A surface Mo atom (bonded to H and 10 Mo, and to Si of the adsorbate; level with the adsorbate-free surface's top heavy atom; one of 2 alike) beside intact adsorbed SiH2(NHtBu)2 on bare Mo(110) (coverage 0.65 per nm²) was studied in RPBE ΔSCF on r2SCAN+rVV10 geometries (remark: its lab check passed, but had no case like this; at best metastable, as a reacted form is lower), where its Mo 3d5/2 core-level binding energy relative to EF (calibrated against one experimental peak) equals 227.56 eV and its Mo 3d5/2 chemical shift referenced to the substrate's own Mo 3d5/2 line equals -0.34 eV.